{"compound": "intermetallic ErMnFe4", "space_group": "F-43m, #216", "method": "PBEsol", "E_form [eV per atom]": 0.10}
{"compound": "GaGeKSSe3", "space_group": "P1, #1", "method": "PBEsol+D3(BJ)", "E_form [eV per atom]": -0.69}
{"compound": "lithium molybdenum chloride LiMoCl6", "space_group": "R-3, #148", "method": "vdW-DF", "E_form [eV per atom]": -1.49}
{"compound": "ordered Na1.5Li0.5SrSe2", "space_group": "Cm, #8", "method": "PBEsol", "E_form [eV per atom]": -1.46}
{"compound": "lithium zinc arsenide LiZnAs", "space_group": "R-3m, #166", "method": "LAK", "remark": "doubtful: it includes the strain energy of another functional's geometry", "E_form [eV per atom]": -0.46}
{"compound": "HfVN2", "space_group": "I41/amd", "method": "PBEsol", "remark": "not the ground state", "E_form [eV per atom]": -1.44}
{"compound": "CGe3Si2Sn2", "space_group": "Amm2, #38", "method": "SCAN", "remark": "doubtful: it includes the strain energy of another functional's geometry", "E_form [eV per atom]": 0.40}
{"compound": "Ga5InSSe5", "space_group": "Cm, #8", "method": "r2SCAN+D3(BJ)", "E_form [eV per atom]": -0.69}
{"compound": "CaYB4", "space_group": "P6/mmm", "method": "r2SCAN", "E_form [eV per atom]": -0.42}
{"compound": "zirconium tin nitride Zr2SnN", "space_group": "R3m, #160", "method": "LDA+SOC", "remark": "doubtful: it includes the strain energy of another functional's geometry", "E_form [eV per atom]": -1.38}
{"compound": "strontium iridium copper nitride Sr2IrCuN2", "space_group": "Pmmm, #47", "method": "optB88-vdW", "E_form [eV per atom]": -0.86}
{"compound": "CHf3N3Nb", "space_group": "Pmmm, #47", "method": "HSE06", "E_form [eV per atom]": -1.45}
{"compound": "KNa2RbTe4Zr", "space_group": "P2, #3", "method": "r2SCAN", "E_form [eV per atom]": -1.15}
{"compound": "K2InCl5", "space_group": "C2", "method": "PBEsol", "E_form [eV per atom]": -1.61}
{"compound": "AuS2Sb", "space_group": "P-1, #2", "method": "LDA", "remark": "doubtful: it includes the strain energy of another functional's geometry", "E_form [eV per atom]": -0.14}
{"compound": "Br6Li2PTl", "space_group": "R-3, #148", "method": "r2SCAN+rVV10+SOC", "E_form [eV per atom]": -1.13}